First-principles data

Crystal	Case	Theory	Remark	Result
decomposition of surface-bound Ir(CF₃C(O)CC(CF₃)O) to adsorbed Ir and adsorbed CF₃C(O)CC(CF₃)O on iridium (100)	-	harmonic transition-state theory on optB88-vdW//rev-vdW-DF2	the same calculation in rev-vdW-DF2 missed its lab check on barriers	base-10 logarithm of the forward reaction rate constant in s⁻¹ at 200 °C 4.0; base-10 logarithm of the forward reaction rate constant in s⁻¹ at 300 °C 5.7; base-10 logarithm of the forward reaction rate constant in s⁻¹ at 400 °C 6.9; log₁₀(k_−1/s⁻¹), reverse step, per site with θ = 1 for each reacting adsorbate, T = 300 °C 5.8
reaction Ru(EtCp)2* → Ru(cyclo[C(CH2CH3)CCHCHCH])(EtCp)* + H* on Ru(10-15)	-	harmonic transition-state theory on rev-vdW-DF2	this method missed its lab check on barriers; an adsorbate's ring lies on the surface, and has nearly left its metal; the barrier may be too low, as DFT didn't follow the whole path	base-10 logarithm of the forward reaction rate constant in s⁻¹ at 200 °C 6.9; base-10 logarithm of the forward reaction rate constant in s⁻¹ at 300 °C 7.9; base-10 logarithm of the forward reaction rate constant in s⁻¹ at 400 °C 8.6; log₁₀(k_−1/s⁻¹), reverse step, per site with θ = 1 for each reacting adsorbate, T = 300 °C -12.4
reaction AlH3(N(CH3)3)* → AlH3* + N(CH3)3* on Rh(111) precovered with 1.3 hfac per nm²	1.57 nm² cell, hfac: hexafluoroacetylacetonate	harmonic transition-state theory on RPBE//rev-vdW-DF2	it may split as it lands; only an estimate, as no saddle converged; may be too fast, as any rise to the separated fragments isn't counted	base-10 logarithm of the forward reaction rate constant in s⁻¹ at 200 °C -13.6; base-10 logarithm of the forward reaction rate constant in s⁻¹ at 300 °C -8.7; base-10 logarithm of the forward reaction rate constant in s⁻¹ at 400 °C -5.2
reaction Mo(C6H6)2* + O* → Mo(C6H6)* + cyclo[CH(O)CHCHCHCHCH]* on Mo(111)	-	harmonic transition-state theory on r2SCAN+rVV10//rev-vdW-DF2	the same calculation in rev-vdW-DF2 missed its lab check on barriers; the path may rise further; only an estimate, as no saddle converged	log₁₀(k_1/s⁻¹), forward step, per site with θ = 1 for each adsorbed reactant, T = 200 °C 3.4; log₁₀(k_1/s⁻¹), forward step, per site with θ = 1 for each adsorbed reactant, T = 300 °C 5.0; log₁₀(k_1/s⁻¹), forward step, per site with θ = 1 for each adsorbed reactant, T = 400 °C 6.0; log₁₀(k_−1/s⁻¹), reverse step, per site with θ = 1 for each reacting adsorbate, T = 300 °C -23.2